[r²SCAN with half a core hole] amorphous InGaZnO4 (cooled at 3 K/ps), O atom (of a hydroxyl; neighbours Zn at 1.94 Å (which has 4 O), In at 2.11 Å (5 O); H at 0.990 Å; 0.99 Å from the defect) at interstitial H (charge +1; as a hydroxyl; nearest metals Zn at 2.5 Å, In at 2.6 Å, Ga at 2.9 Å, Zn at 2.9 Å and Zn at 3.1 Å), 1 eV broadening, energy scale calibrated to ZnO's measured peak (remark: not checked against measurements; a learned potential made the glass; includes a lasting rearrangement of the glass): O K-edge σ_abs at peak 1 of 4 = 0.60 Mb, O K-edge absorption cross section at the 2nd of 4 peaks = 0.76 Mb, σ_peak (O K-edge XAS, peak 3 of 4) = 0.97 Mb, σ_peak (O K-edge, peak 4 of 4) = 1.16 Mb